DFT results

According to LDA, wurtzite-structure AlN with 8.33% of its cation sites occupied by Sc ((0001)-oriented film at 0% epitaxial strain, biaxial, one Al₄₄Sc₄N₄₈ special quasirandom structure, uniform switching through the hexagonal layered (h-BN-type) phase) (remark: not checked against measurements) has a switching barrier of 343.2 meV per formula unit and an energy of the reversed state relative to the start, with the dopants left in place of 0.0 meV per formula unit.
According to r2SCAN, an O atom (bonded to 3 Zn; 3.74 Å from the defect) at an O vacancy (charge +2; the missing O was bonded to 4 Zn; nearest metals Zn at 2.3 Å, Zn at 2.7 Å, Zn at 2.8 Å, Zn at 3.4 Å and Zn at 3.7 Å) in amorphous Ga-Zn-O with Ga:Zn = 1:5 (remark: such values missed their lab check; a learned potential made the glass) has a quadrupole coupling C_Q of ¹⁷O of 3.95 MHz and a field-gradient asymmetry η of 0.27.
According to HSE06 on r²SCAN geometries, an In atom (neighbours O at 2.05, 2.07, 2.07 and 2.11 Å; nearest metal Zn at 2.94 Å; 3.15 Å from the defect) at interstitial H (charge 0; as H on metal; nearest metals Zn at 1.8 Å, Ga at 2.7 Å, Zn at 2.9 Å, In at 2.9 Å and In at 3.2 Å) in amorphous In-Ga-Zn-O (In:Ga:Zn = 1:1:2) (remark: a learned potential made the glass; the structure isn't a minimum in HSE06; this form is never the stable one in HSE06) has a net s spin on the atom (in its PAW sphere) of -0.001 electrons, a net p spin on the atom (in its PAW sphere) of -0.001 electrons and a net d spin on the atom (in its PAW sphere) of 0.000 electrons.
At the HSE06 ΔSCF on r²SCAN geometries level, the Ge–vacancy pair in c-Si (charge 0, atom: Si with 4 Si at 2.36 to 3.02 Å, 2.1 Å from the defect) (remark: such values missed their lab check; the ground state's spin is unsure; one k-point can split like atoms by about 0.3 eV; the frozen core may make Si's shifts 10 to 20% too large) shows a core-level Si 2p binding-energy shift (relative to the perfect crystal) of 0.14 eV.
At the transition-state theory on optB88-vdW//r²SCAN+rVV10 level, MoCl5 adsorbed on a full inhibitor layer of trimethoxy(phenyl)silane (bound by SiPh(OMe)3 → SiC8H11O2* + CH3O*; 1.1 per nm²), less one molecule per cell, on pristine TiN(100) (surface cell area 1.78 nm²) (remark: not checked against measurements; with estimated vibrations) shows a Arrhenius activation energy of molecular desorption (400 °C) of 6.40 eV, a log10 of the rate constant of molecular desorption in s⁻¹ (250 °C) of -42.4, a log10 of the rate constant of molecular desorption in s⁻¹ (400 °C) of -28.6 and a log10 of the rate constant of molecular desorption in s⁻¹ (550 °C) of -19.9.
At the r²SCAN+rVV10 level, InMe3 adsorbed on bare α-Al2O3(0001) (molecular adsorbate, areal density 0.73 nm⁻²) (remark: at best metastable, as a reacted form is lower in r2SCAN+rVV10) shows a deformation energy of the surface of 0.33 eV, a deformation energy of the adsorbate of 0.24 eV, an interaction energy of the deformed adsorbate and surface of -1.69 eV and a nonlocal dispersion term of the adsorption energy of -0.32 eV.
According to r²SCAN+rVV10, wurtzite-structure Al₀.₆₇Sc₀.₃₃N with 8.33% of its cation sites occupied by Y ((0001) film, in-plane biaxial strain -1%, a single quasi-random Al₂₈Sc₁₆Y₄N₄₈ configuration) has a density of 3.623 g/cm³, an effective polar phonon frequency (perpendicular to c) of 588 cm-1 and an effective polar phonon frequency (along c) of 479 cm-1.
According to scalar-relativistic r²SCAN, a free pair of neutral fluorine and molybdenum atoms (lowest electronic state found, unrestricted calculation) has an expectation value of S² (0.2 Å apart) of 0.75, an expectation value of S² (0.25 Å apart) of 0.75, an expectation value of S² (0.3 Å apart) of 0.75, an expectation value of S² (0.35 Å apart) of 0.75, an expectation value of S² (0.4 Å apart) of 0.75 and an expectation value of S² (0.45 Å apart) of 0.75.
At the CCSD(T)//ωB97X-D3(BJ) level, the gas-phase dissociative electron attachment e⁻ + phenol → C6H5O⁻ (SMILES Oc1[c]cccc1) + H (remark: not checked against measurements) shows a thermochemical threshold energy at 0 K of 3.10 eV.
According to RPBE + dilute-defect thermodynamics, a vacancy on the Y sublattice in YSi [#63] (remark: not checked against measurements) has an effective formation energy at low temperature (stoichiometric crystal) of 1.93 eV.
According to harmonic transition-state theory on r²SCAN+rVV10//rev-vdW-DF2, splitting of chemisorbed CH₃O into adsorbed HCHO and a hydrogen adatom on Al-terminated θ-CuAl₂(001) (remark: the same calculation in rev-vdW-DF2 missed its lab check on barriers) has a log10 of the forward rate constant in s⁻¹ (200 °C) of -3.7, a log10 of the forward rate constant in s⁻¹ (300 °C) of -1.0, a log10 of the forward rate constant in s⁻¹ (400 °C) of 0.8 and a log10 of the backward rate constant in s⁻¹ (300 °C, per site at unit coverages) of 1.4.
At the RPBE ΔSCF on r²SCAN+rVV10 geometries level, a surface Mo atom (bonded to 2 O and 10 Mo, and to N of the adsorbate; 1.0 Å below the adsorbate-free surface's top heavy atom) beside the adsorbed product of the step SiMe3(NMe2) → SiMe3* + NMe2* on Mo(110)-(2×1)-O (θ = 1/2, 3-fold hollow sites) (θ = 0.89 nm⁻²) (remark: its lab check passed, but had no case like this; the product may have lower forms) shows a core-level Mo 3d5/2 binding energy (from the Fermi level, calibrated to one measured line) of 228.26 eV and a core-level Mo 3d5/2 binding-energy shift (relative to the substrate's own line) of 0.37 eV.
According to PBEsol ΔSCF on r²SCAN+rVV10 geometries, an O atom (bonded to O and 2 Mg of the surface) of adsorbed atomic O on bare MgO(100) (coverage 0.71 per nm²) (remark: less sure, as electrons probably drifted into a level that the hole pulls down) has a core-level O 1s binding energy (from the vacuum level of the adsorbate-free surface, calibrated to one measured line) of 535.64 eV and a core-level O 1s binding-energy shift (relative to the substrate's own line) of 1.60 eV.
According to r²SCAN-D4//ωB97X-D3(BJ), gaseous RhCp2 (name: bis(cyclopentadienyl)rhodium) (remark: not checked against measurements) has a vertical ionization energy of 4.89 eV, an adiabatic ionization energy of 4.77 eV, an adiabatic electron affinity of 0.24 eV and an anion vertical detachment energy of 0.75 eV.
According to ωB97M-V/SMD//B3LYP-D4, aqueous-phase HF attack on a GeH(GeH₃)₂–H cluster representing germanium with cleavage of the Ge–H bond (no further explicit waters, etchant at 1 mol/L, direct path with no adduct) (remark: this method missed its lab check) has an electronic energy of the reactant complex relative to the separated reactants of -8.6 kJ/mol, an electronic energy of the transition state relative to the separated reactants (Ge-F forms, Ge-H breaks and H transfer) of 140.1 kJ/mol and an electronic energy of the product complex relative to the separated reactants of -27.6 kJ/mol.
According to rev-vdW-DF2, the reaction Ru(CH2CHCHCH2)(PhEt)* + O* → Ru(CH2CHCHCH2)* + cyclo[C(CH2CH3)CH(O)CHCHCHCH]* on Ru(10-11) (PhEt: ethylbenzene) (remark: this method missed its lab check; a lower path, on which other bonds change too, may exist; further bonds break past the saddle) has an activation barrier from the separately adsorbed reactants of 3.70 eV.